Calculated properties

When Th2VS5 in C2/c, #15 is calculated with r²SCAN, the K0 is 91 GPa.

When Ba2CrO3I in P4/nmm, #129 is calculated with r2SCAN+rVV10, the K0 is 47 GPa.

We ran GGA-PBE on titanium orthosilicate in I4_1/amd, #141 (spin polarization neglected) and found that its K0 is 220 GPa.

When PaBC in I4_1/amd, #141 is calculated with r²SCAN, the K0 is 221 GPa.

When V2OsB2 in P4/mbm, #127 is calculated with GGA-PBE, the K0 is 301 GPa.

We ran GGA-PBE on TiNb2MoN4 in R-3m, #166 and found that its K0 is 311 GPa.

When KNaSn4As4 in P-6m2, #187 is calculated with r²SCAN, the K0 is 37 GPa.

When Mn2HF3 in P-42_1m, #113 is calculated with r2SCAN+U, the K0 is 81 GPa.